First-principles data

formula & symmetry & system & theory & remark & result \\
\hline
zincite (zinc monoxide) & - & (Cu_Zn–Hᵢ) defect complex, charge +1, Cs symmetry, local vibrational mode: the 4th highest of 4, mostly of atoms other than the defect's H, in a phonon gap & r²SCAN & its lab check passed, but had no case like this & vibrational frequency in the harmonic approximation 342 1/cm; harmonic vibrational frequency of the deuterated defect (H → D) 331 1/cm; harmonic wavenumber after ¹⁶O → ¹⁸O isotopic substitution of one oxygen atom 0.97 Å from the defect's hydrogen 328 1/cm \\
Si(100)-(2×1), with one OH and one H on each dimer, and every OH on the same side of the row & - & band of the antisymmetric Hf-Cl stretch of Cl bonded to Hf (one mode per cell) at the reacting site after the step O-H* + HfCl4 → O-HfCl3* + HCl, 1.2 nm² cell & r²SCAN+rVV10 & the product may have lower forms; less sure, as it couples to atoms that were held & vibrational frequency in the harmonic approximation 370 1/cm; ν̃_harm with H replaced by ²H 368 1/cm \\
ferroelectric orthorhombic hafnium(IV) oxide & - & (C_O–Hᵢ) defect complex, charge -3, at a 4-fold site of O, C1 symmetry, local vibrational mode: the highest of 4 & RPBE at r²SCAN's lattice & - & vibrational frequency in the harmonic approximation 1502 1/cm \\
alpha-aluminum(III) oxide & No. 167 & (Oᵢ–Oᵢ) defect complex, charge 0, C2 symmetry, local vibrational mode: the highest of 4 found about its light atoms & PBEsol at r²SCAN's lattice & its lab check passed, but had no case like this; the structure may be metastable in r2SCAN & vibrational frequency in the harmonic approximation 1223 1/cm \\
AlN(10-10), with one NH2 on each top Al and one H on each top N & - & band of the wag of NH2 bonded to Al (mixed with the torsion of NH2 bonded to Al; 5 modes per cell) at the reacting site before the step N-H* + MoO2Cl2 → N-MoO2Cl* + HCl, 0.9 nm² cell & r²SCAN+rVV10 & less sure, as it couples to atoms that were held & intensity-weighted mean harmonic frequency 629 1/cm; ν̃_harm with H replaced by ²H 476 1/cm \\
amorphous SiO₂ surface model (OH coverage = 4.1 nm⁻²) & - & band of the C-C stretch of CH3 bonded to C (mixed with the N-C stretch of CH3 bonded to N; one mode per cell) at the reacting site after the step O-H* + Hf(NEtMe)4 → O-Hf(NEtMe)3* + HNEtMe, 1.5 nm² cell & r²SCAN+rVV10 & such values missed their lab check in r2SCAN+rVV10; one small patch, and a learned potential made the glass; the product may have lower forms & vibrational frequency in the harmonic approximation 1043 1/cm \\
HfZrO₄ (hafnium zirconate) & No. 7 & (Sr_Hf–Hᵢ) defect complex, polar orthorhombic phase, Hf and Zr in alternate (001) planes, charge -1, C1 symmetry, local vibrational mode: the highest of 2, mainly a stretch of O-H & PBEsol at r²SCAN's lattice & - & vibrational frequency in the harmonic approximation 3399 1/cm \\
4H-carborundum & - & (Si_C–Cᵢ) defect complex, 4H polytype, charge 0, C1 symmetry, local vibrational mode: the highest of 3, mainly a stretch of C-C & r²SCAN & - & vibrational frequency in the harmonic approximation 1265 1/cm; harmonic vibrational wavenumber after ¹²C → ¹³C isotopic substitution of the defect's C 1235 1/cm; harmonic wavenumber for ¹²C → ¹³C substitution at a site 1.48 Å from the C atom of the defect 1250 1/cm \\
rutile TiO2 & P42/mnm & interstitial H next to interstitial H, charge +2, C1 symmetry, local vibrational mode: the 3rd highest of 4, a bend or wag of H across its bond to O & RPBE at r²SCAN's lattice & the perfect host has unstable modes in r2SCAN & vibrational frequency in the harmonic approximation 1048 1/cm \\
alpha-gallium mononitride & - & (Sc_Ga–Hᵢ) defect complex, charge -1, Cs symmetry, local vibrational mode: the highest of 4, mainly a stretch of Sc-H & RPBE at r²SCAN's lattice & - & vibrational frequency in the harmonic approximation 1600 1/cm \\
(0001) face of beta-Si₃N₄ carrying 6.0 NH₂ sites and 6.0 NH sites per nm² & - & band of the symmetric N-C stretch of CH3 bonded to N (mixed with the rock of CH3 bonded to N; one mode per cell) at the reacting site after the step N-H* + SiMe3(NMe2) → N-SiMe2(NMe2)* + CH4, 1.5 nm² cell & rev-vdW-DF2 & such values missed their lab check in r2SCAN+rVV10; the product may have lower forms & vibrational frequency in the harmonic approximation 960 1/cm \\
clean Si0.25Ge0.75(001)-2×1 & - & band of the Si-Si stretch of SiH2 bonded to two Si (mixed with the Si-Si stretch of SiH3 bonded to Si; motion of the slab's own bonds; one mode per cell) at the reacting site after the step Si2H6(g) → Si2H5* + H* (at the two atoms of one dimer (bare Si and bare Si)), 2.5 nm² cell & GGA-PBEsol & the product may have lower forms & vibrational frequency in the harmonic approximation 458 1/cm \\